First-principles data

(0001)-oriented Sc4IrZnGa2 surface [R-3m], terminated by Sc over Ga by r2SCAN meta-GGA → work function 2.77 eV
La2Pd2O5 [P42/m], point defect Cl_O, site 8k at 0.2 0.59 0.24 by DD-RSH-CAM → transition level above valence band (+1/0) 2.29 eV, transition level below conduction band (+1/0) 1.48 eV, transition level above valence band (0/-1) 2.67 eV, transition level below conduction band (0/-1) 1.09 eV
Ca2NF [Fd-3m], (210) surface, ending in Ca over Ca2N2F2 by r2SCAN meta-GGA → outer atoms move out from slab middle (Ca) -0.06 Å
(103)-oriented y-Y2Si2O7 surface, terminated by Si (out of SiO2) over half a plane of Y2O3, 2 O (out of SiO2) and SiO2, from the bulk band edges by r2SCAN meta-GGA → electron affinity 0.09 eV
AgMg2InS4 [I-42m], Ce on Ag's site by HSE06 hybrid DFT (remark: further charges may be stable) → transition level above valence band (+2/+1) 2.53 eV, transition level below conduction band (+2/+1) 0.29 eV
kesterite AgCuZnSnSe4, praseodymium at the silver position by r²SCAN+rVV10 with HSE06 band edges (remark: further charges may be stable) → zero phonon line (hole capture at charge +1) 0.54 eV, relaxation energy (hole capture at charge +1) 0.36 eV, mean phonon energy (hole capture at charge +1) 11 meV, classical barrier to nonradiative capture (hole capture at charge +1) 0.02 eV
Sr3W2O9 [C2/c], O vacancy, site 8f at 0.16 0.01 0.41 by r²SCAN with HSE06 band edges (remark: further charges may be stable) → emission width at 300 K (hole capture at charge +1) 0.72 eV
BaTb2S4 [Pnma], point defect Ba_Tb, site 4c at 0.07 0.25 0.39 by r²SCAN+rVV10 with HSE06 band edges (remark: further charges may be stable; 4f levels left out) → transition level above valence band (0/-1) 0.54 eV, transition level below conduction band (0/-1) 2.04 eV